Calculated properties

1. K2HfTe2Cl [P-3m1]: PBEsol formation enthalpy -1.24 eV/atom
2. AgPN2 [I-42d]: HSE06 formation enthalpy -0.10 eV/atom
3. Mn2OsN [P-6m2]: OFR2 formation enthalpy -0.33 eV/atom
4. Y2Ti3O9 [Pnma]: r2SCAN formation enthalpy -3.54 eV/atom
5. BeZr6Cl12 [P-1]: r2SCAN formation enthalpy -1.89 eV/atom
6. Na4Ca4Mn8Sn3Sb5 [P4mm]: r2SCAN formation enthalpy -0.54 eV/atom
7. Ni6Zn [R-3]: r2SCAN formation enthalpy -0.05 eV/atom
8. Bi2Hg4TaF12 [P1]: r2SCAN+rVV10 formation enthalpy -2.35 eV/atom
9. Li4Tl(CN2)2(NH2) [Cmm2]: r2SCAN+rVV10 formation enthalpy -0.56 eV/atom
10. Na2AgAlSb2 [P-4m2]: PBEsol formation enthalpy -0.27 eV/atom
11. GeB5As4 [I-4]: r2SCAN formation enthalpy 0.02 eV/atom
12. LiIn2Al3S8 [R3m]: r2SCAN+rVV10 formation enthalpy -1.14 eV/atom
13. LiTiVN3 [Imm2]: PBEsol formation enthalpy -1.30 eV/atom
14. GaHfNbO6 [I-4]: r2SCAN formation enthalpy -2.92 eV/atom
15. KNbTe2 [P31m]: r2SCAN+rVV10 formation enthalpy -0.77 eV/atom
16. Ca2YCu [Cmcm]: r2SCAN formation enthalpy -0.08 eV/atom
17. MgCrP2O7 [C2]: r2SCAN+U formation enthalpy -2.60 eV/atom
18. HfAs2S2 [P-3m1]: r2SCAN+rVV10 formation enthalpy -1.08 eV/atom
19. Tc7Ir [P-6m2]: r2SCAN formation enthalpy -0.12 eV/atom
20. La3Pd3Se4 [I-43d]: r2SCAN formation enthalpy -1.47 eV/atom
21. Li6Pd5As [C2/m]: r2SCAN formation enthalpy -0.50 eV/atom
22. CaAg6Mg2Ge4O12 [C2/m]: r2SCAN formation enthalpy -1.67 eV/atom
23. SrHgO2 [R-3m]: r2SCAN formation enthalpy -1.85 eV/atom
24. Ruddlesden-Popper Sr2MoO4: r2SCAN formation enthalpy -2.76 eV/atom
25. Cd3ZnSe4 [P-43m]: r2SCAN formation enthalpy -0.78 eV/atom
26. Mg6NbO8 [Cmmm]: r2SCAN formation enthalpy -2.85 eV/atom
27. LaCuO2 [Pnma]: r2SCAN formation enthalpy -2.50 eV/atom
28. chalcopyrite BeSiP2: r2SCAN formation enthalpy -0.45 eV/atom
29. LiMg2AlO4 [Cmmm]: r2SCAN+rVV10 formation enthalpy -3.01 eV/atom
30. Ca2PbSiO4I2 [P-1]: r2SCAN+rVV10 formation enthalpy -2.52 eV/atom
31. Cd4SnAs2Se3 [I-4m2]: r2SCAN formation enthalpy -0.53 eV/atom
32. Ga3PTe3 [Cc]: r2SCAN formation enthalpy -0.41 eV/atom